Simulation summary

Task: estimate the HSE result for the (001) surface of RhAsS (space group P213) (11.5 Å film).
Answer: calculated lowest direct bandgap 0.914 eV

Q: What does HSE give for the AgAlCd2S4(100) surface (space group I-42m) (11.5 Å slab)?
A: The calculated lowest direct bandgap is 2.403 eV.

Task: estimate the SG4 result for a sheet of NbS2F2 (space group P-1) (1 layer).
Answer: calculated lowest direct bandgap 1.845 eV

Task: estimate the HSE result for the F8Zn2Zr(001) surface (space group C2/m) (12.8 Å slab).
Answer: calculated lowest direct bandgap 7.117 eV

Q: What does HSE give for the Cd2SeTe2Zn(100) surface (space group I-4m2) (6.6 Å slab)?
A: The calculated lowest direct bandgap is 2.194 eV.

Q: What does r²SCAN give for the B2CS(110) surface (space group I-42d) (7.3 Å slab)?
A: The calculated lowest direct bandgap is 1.161 eV.

Task: estimate the HSE result for the In2S3(010) surface (space group P2_1/m) (13.6 Å slab).
Answer: calculated lowest direct bandgap 2.304 eV
When bulk In2S3 (β, I41/amd) is measured, the smallest direct gap is 2.03 eV (300 K, optical).

Task: estimate the HSE result for the BrF2HgRb(010) surface (space group P2_1/m) (9.7 Å slab).
Answer: calculated lowest direct bandgap 3.808 eV